First-principles data

Crystal	Symmetry	System	Functional	Remark	Result
Al4TiGeO10	Amm2	neutral O vacancy (next to 3 Al and 1 Ti), 48-atom cell	HSE06	-	average outward breathing displacement of the defect's nearest neighbours -0.014 Å; largest displacement magnitude among host-lattice atoms 0.072 Å
titanium molybdenum niobium carbide (TiMo₂NbC₄)	P1̄, no. 2	neutral carbon vacancy (next to 3 Mo, 2 Nb and 1 Ti), 32-atom cell, from the pure elements	r2SCAN+D3(BJ)-ATM	-	energy of formation -0.28 eV
silver indium selenide (AgInSe₂)	-	(112̄0)-cut slab, about 9 Å thick (on the ordered crystal's own axes), with S for the outermost Se	LDA	-	ionization energy 5.61 eV
ScZn2	P6/mmm	(11-20) surface, 4.3 Å film	LDA	doubtful: it includes the strain energy of another functional's geometry	γ_surf 1.62 J/m^2
intermetallic Ti₂TaMo₃	P3m1, no. 156	neutral titanium-on-tantalum antisite defect, 36-atom cell	TASK	-	density of states N(E) averaged over approximately EF ± 0.4 eV 0.917 states/eV per atom
Cd₄SnS₄Se	R3m, no. 160	-	LDA	doubtful: it includes the strain energy of another functional's geometry	ΔEf -0.61 eV atom⁻¹
sodium indium bromide (Na₄InBr₅)	I4/m, no. 87	(100)-oriented surface, 9.6 Å film	HSE06	-	E_vac − E_CBM 1.72 eV
AuAg2SiSe4	I-42m	(100) surface, 14.4 Å film	BEEF-vdW	-	density of states N(E) averaged over approximately EF ± 0.2 eV 0.532 states/eV per atom
palladium thallium fluoride (PdTl₂F₅)	P4/mmm, no. 123	-	r²SCAN	doubtful: the k-mesh, or the interpolation on it, may be too coarse	density of states N(E) averaged over approximately EF ± 0.4 eV 0.097 states/eV per atom
SrCO₃	P2₁/m, no. 11	-	HSE06	-	shortest interatomic distance 1.284 Å
Sb6S2Te7	C2/m	(100) surface, 8.3 Å film	GAM	-	E_vac − E_CBM 3.89 eV
CdHgS2	R3m	Cu substituting for Hg, 1 in 7	PBEsol	-	ΔE_sub 0.40 eV
zirconium gallium tin nitride (Zr₄GaSnN₂)	P6̄m2, no. 187	neutral nitrogen vacancy, 32-atom cell, from the pure elements	r²SCAN	doubtful	energy of formation 4.43 eV
Cu3Nb2O8	P-1	Ti substituting for Nb, 1 in 4	r2SCAN+D3(BJ)	not the ground state	total magnetic moment per cell 5 μB; largest atomic spin magnetic moment 0.672 μB
Li₂Sr₂AsP	Pmc2₁, no. 26	-	WC	-	cell volume per atom 22.0 Å³ per atom
manganese zirconium tungsten oxide (Mn₂ZrWO₈)	Cmmm, no. 65	(010)-oriented surface, 7.0 Å film	HSE06	not the ground state	γ_surf 0.19 J/m^2
intermetallic Hf₄Pd	I4/mmm, no. 139	-	MACE-MPA-0 (machine-learned potential)	-	GH 43.07 GPa; VRH Young's modulus 115.6 GPa; elastic modulus C11 194.6 GPa; elastic modulus C12 73.91 GPa; elastic modulus C13 108.1 GPa; elastic modulus C33 137.0 GPa
gadolinium palladium antimonide (GdPdSb)	P6₃mc, no. 186	(101̄0)-oriented surface, 3.9 Å film	HSE06	-	density of states N(E) averaged over approximately EF ± 0.2 eV 0.270 states/eV per atom; spin polarisation in the vicinity of the Fermi level 41.44 %; largest atomic spin magnetic moment 7.173 μB
scandium indium nitride (Sc₅In₃N₈)	Fmm2, no. 42	neutral scandium vacancy (site 4 of 4), 32-atom cell	r²SCAN	-	average outward breathing displacement of the defect's nearest neighbours 0.151 Å; largest displacement magnitude among host-lattice atoms 0.154 Å
intermetallic LaAu₂ZnGa	I4̄m2, no. 119	-	OFR2	doubtful: it includes the strain energy of another functional's geometry	ΔEf -0.64 eV atom⁻¹
ScGeSe₃	Cmc2₁, no. 36	2D slab, 1 layer	HSE06	-	calculated band gap 0.00 eV
W5Cr	C2/m	-	MACE-MPA-0 (machine-learned potential)	-	ΔEf 0.04 eV atom⁻¹
intermetallic LaPdIn₄Ga₂	P4/mmm, no. 123	-	r²SCAN	-	a-axis length 4.595 Å; cell parameter along the c axis 8.624 Å
Ca4Ni4OF23	P1	-	r²SCAN	-	largest atomic spin magnetic moment 0.848 μB
hafnium sulfide (HfS)	I4₁md, no. 109	(100)-oriented surface, 11.8 Å film	r²SCAN	-	E_vac − E_CBM 4.08 eV
NaPb₂O₆I	P2₁/c, no. 14	oxygen-site chlorine (site 1 of 3), 1 in 24	PBEsol	-	total magnetic moment per cell 1 μB; largest atomic spin magnetic moment 0.158 μB
intermetallic Ni₃Ga₂Al	P3̄m1, no. 164	gallium-site zinc, 1 in 12	r2SCAN-L	-	density of states N(E) averaged over approximately EF ± 0.4 eV 0.475 states/eV per atom
francium potassium aluminum chloride (Fr₂KAlCl₆)	Fm3̄m, no. 225	(110)-oriented surface, 7.5 Å film	N12-SX	-	calculated band gap 5.20 eV
BeTlSbCl₆	P3, no. 143	-	HSE12s	-	calculated min. direct gap 4.754 eV; directional harmonic mean hole mass ⟨1/mh*⟩⁻¹ 1.890 m₀
tantalum aluminum boride (Ta₄AlB₁₀)	P6/mmm, no. 191	tantalum-site titanium (site 1 of 2), 25% Ti	HSE06	-	density of states N(E) averaged over approximately EF ± 0.4 eV 0.172 states/eV per atom
Cu₂InSeS₂	Cc, no. 9	selenium-site antimony, 1 in 6	r2SCAN+rVV10	-	density of states N(E) averaged over approximately EF ± 0.4 eV 0.435 states/eV per atom
Ba6ZrO8	Fm-3m	-	SevenNet-l3i5 (machine-learned potential)	-	GH 39.54 GPa; VRH Young's modulus 100.1 GPa; elastic modulus C11 124.7 GPa; elastic modulus C12 44.57 GPa; elastic modulus C44 39.21 GPa; Poisson's ratio (Hill) 0.266